First-principles data

Within PET-OMat-S (machine-learned potential), Zr3Fe2Cu (110) [P4/mmm, No. 123] (thickness t = 8.8 Å) is found to have a surface energy of 1.5 J/m^2.
YSc2Ir3 (110) [P4/mmm, No. 123] (thickness t = 4.6 Å) was studied in DFT-LDA (remark: doubtful: it includes the strain energy of another functional's geometry), where its surface energy equals 1.8 J/m^2.
CaNiGa4 (001) [Pmma, No. 51] (thickness t = 20.5 Å) was studied in DFT (PBEsol), where its surface energy equals 0.8 J/m^2.
HfNiGe2 (100) [Pmn21, No. 31] (thickness t = 3.9 Å) was studied in DFT-LDA (remark: doubtful: it includes the strain energy of another functional's geometry), where its surface energy equals 1.5 J/m^2.
The (110) surface of Ba5Zn4Ga [P4/mmm] (5.6 Å film) was studied in PET-MAD-S 1.6 (machine-learned potential), where its surface energy equals 0.4 J/m^2.
Within PET-OMAD-S (machine-learned potential), ordered PbS0.25Se0.75 (100) [P21/m, No. 11] (thickness t = 8.6 Å) is found to have a surface energy of 0.3 J/m^2.
Within DFT (r2SCAN), the (001) surface of Ta2W [I4/mmm] (4.9 Å film) is found to have a surface energy of 2.9 J/m^2.
Within MACE-MPA-0 (machine-learned potential), PtAgO2 (001) [P2/m, No. 10] (thickness t = 14.0 Å) is found to have a surface energy of 0.3 J/m^2.
Within DFT (r2SCAN), ZrIrAs (10-10) [P-62m, No. 189] (thickness t = 5.7 Å) (remark: doubtful: it includes the strain energy of another functional's geometry) is found to have a surface energy of 1.8 J/m^2.
Ta2W3Mo4 (11-20) [P-3m1, No. 164] (thickness t = 4.5 Å) was studied in EAM (force field), where its surface energy equals 2.3 J/m^2.
Within hybrid DFT (HSE06), PtPd8As2 (110) [C2/m, No. 12] (thickness t = 11.5 Å) (remark: doubtful: it includes the strain energy of another functional's geometry) is found to have a surface energy of 1.3 J/m^2.
Within PET-OMat-S (machine-learned potential), HfCo6Ga5 (010) [Cmmm, No. 65] (thickness t = 18.3 Å) is found to have a surface energy of 1.4 J/m^2.
Within PET-OMat-S (machine-learned potential), the (010) surface of Ni3Sb2As2 [P21/c] (12.7 Å film) is found to have a surface energy of 0.7 J/m^2.
Within DFT (r2SCAN), the (110) surface of HfTiNbSn [P4mm] (4.9 Å film) is found to have a surface energy of 1.6 J/m^2.
KNaZnO2 (001) [C2/c, No. 15] (thickness t = 8.9 Å) was studied in PBEsol+U (remark: doubtful: it includes the strain energy of another functional's geometry), where its surface energy equals 0.5 J/m^2.
SrLa3Zn2 (101) [P4/mmm, No. 123] (thickness t = 7.2 Å) was studied in PET-OMat-S (machine-learned potential), where its surface energy equals 0.6 J/m^2.
Within BEEF-vdW, Rh2Pt3 (110) [I4/mmm, No. 139] (thickness t = 3.9 Å) (remark: doubtful: it includes the strain energy of another functional's geometry) is found to have a surface energy of 2.0 J/m^2.
Within DFT (PBEsol), orthorhombic VIr (100) (thickness t = 8.6 Å) is found to have a surface energy of 3.5 J/m^2.
Within hybrid DFT (HSE06), the (001) surface of NiSb2 [Pa-3] (12.4 Å film) (remark: doubtful: it includes the strain energy of another functional's geometry) is found to have a surface energy of 0.6 J/m^2.
TiRhPtAu (100) [I-4m2, No. 119] (thickness t = 11.9 Å) was studied in DFT (PBEsol), where its surface energy equals 2.3 J/m^2.
Within hybrid DFT (HSE06), the (100) surface of CoPt2Ni [I4/mmm] (9.4 Å film) (remark: doubtful: it includes the strain energy of another functional's geometry) is found to have a surface energy of 2.0 J/m^2.
The (110) surface of Pd4In3Al [P4/mmm] (8.9 Å film) was studied in DFT (r2SCAN), where its surface energy equals 1.0 J/m^2.
Within EAM (force field), the (001) surface of Fe2Pd8Al [C2/m] (5.8 Å film) is found to have a surface energy of 1.9 J/m^2.
Within DFT (r2SCAN), Sc5SiTe4 (100) [I4/m, No. 87] (thickness t = 18.2 Å) is found to have a surface energy of 0.8 J/m^2.